First-principles data

We ran r²SCAN+rVV10 on the reaction Si-Si + H2 → Si-H + H-Si of one molecule with one Si-Si bond in amorphous SiOₓ with x = 1.75 (modelled as Si40O70) (at one 2.35 Å bond picked as typical, with the attacked Si bonded to 3 O and 1 Si, and the leaving Si to 3 O and 1 Si at angles of 105°, 112° and 116° to the bond, in the product) (remark: the glass is a bond-switching model) and found that its distance from the attacked Si to the leaving Si is 3.87 Å, its distance from the attacked Si to the molecule's attacking H is 1.45 Å, its distance from the molecule's attacking H to the transferred H is 4.09 Å and its distance from the leaving Si to the transferred H is 1.46 Å.